According to DFT-PBE, the Sb_Te defect in B1 SrTe (1 out of 16) has a unit-cell edge length a of 6.719 Å, a ⟨d⟩ from the doped site to its 6 NNs of 3.349 Å and a lattice volume change on a per-atom basis of 0.038 %. At the DFT-PBEsol level, the Cd_Ag defect in Cu₃AgI₄ (P-43m) (1 out of 4) shows a unit-cell edge length a of 6.133 Å, a ⟨d⟩ from the doped site to its 4 NNs of 2.967 Å and a lattice volume change on a per-atom basis of 1.820 %.